First-principles data

We ran GGA-PBE on monoclinic hafnium oxide (P21/c, #14) (+2% (001) biaxial strain) and found that its first-shell Hf bond distance (max.) is 2.298 angstrom and its εzz (z normal to the (001) plane) is -1.653 %.

When niobium oxide diiodide (C2, #5) (-3% [001] uniaxial strain, lateral dimensions fixed) is calculated with r2SCAN+rVV10, the lowest zone-centre optic mode frequency (negative when imaginary) is 53.45 cm^-1.